LaEuIr2B2N2 in P4mm
functional: r2SCAN
number of electrons in occupied 2p states per N atom: 4.0
nitrogen 2p band centre (filled states only, Fermi level at zero): -3.50 eV

Y2ZrRu3 in Cmmm
functional: r2SCAN
ρλ figure of merit along the worst transport axis: 10.5 ×10⁻¹⁶ Ω m²

Ca2GaSi2 in C2/m, no. 12
functional: r2SCAN
ρλ figure of merit along the worst transport axis: 57.9 ×10⁻¹⁶ Ω m²

Hf4AuSnN2 in P-6m2, no. 187
functional: r2SCAN
shear modulus G: 89.2 GPa
Young's modulus (Y): 229 GPa
Poisson ratio: 0.28
D_calc: 13.5 g/cm^3
K: 176 GPa
universal anisotropic index: 0.06